{"compound": "Ag2CdSiS3Se(010)", "space_group": "Cm, no. 8", "system": "7.8 Å thick layer", "method": "r²SCAN+rVV10", "calculated band gap [eV]": 1.95}
{"compound": "HfS(110)", "space_group": "I41md, no. 109", "system": "17.9 Å thick layer", "method": "HISS", "calculated band gap [eV]": 0.38}
{"compound": "Pd3CuZn(001)", "space_group": "Cmcm, no. 63", "system": "8.1 Å thick layer", "method": "HSE12s", "calculated band gap [eV]": 0.00}
{"compound": "Hf5Ru4In(101)", "space_group": "P4/mmm, no. 123", "system": "9.4 Å thick layer", "method": "DFT-r2SCAN", "calculated band gap [eV]": 0.00}
{"compound": "W4MoS6Te4", "space_group": "Cm", "method": "HISS+SOC", "calculated band gap [eV]": 1.23}
{"compound": "La3GeN", "system": "(100)-oriented film, thickness: approx. 10 Å, indexing: ordered cell, substitution: Lu for outermost La", "method": "DFT-HSE06", "calculated band gap [eV]": 0.00}
{"compound": "KICl2(001)", "space_group": "C2/c, no. 15", "system": "13.0 Å thick layer", "method": "r²SCAN+D3(BJ)-ATM+SOC", "calculated band gap [eV]": 2.55}
{"compound": "In5N3As2(11-20)", "space_group": "R-3m, no. 166", "system": "5.2 Å thick layer", "method": "HSE12s", "calculated band gap [eV]": 0.23}